First-principles data

Q: What does r²SCAN+rVV10 give for a shorted Hf₀.₅Zr₀.₅O₂-based FeCAP (Pca21 phase, (001) orientation) with CoSi₂(001) electrodes terminated by silicon (8 cation planes thick, ordered alloy, fluorite-type CoSi2 strained to fit the film, abrupt single-domain model, polarization counted from cubic fluorite, with 1 O removed for each outermost cation at its top interface, polarized toward the top interface, at the interface that the polarization points away from) (remark: not checked against measurements; the electrode is strained by up to 5.1%)?
A: The surface density of contacts between the film's Hf and the electrode's Si is 11.4 per nm², the shortest distance from a film hafnium atom to an electrode silicon atom is 3.17 Å and the mean contact distance between the film's hafnium and the electrode's silicon atoms is 3.30 Å.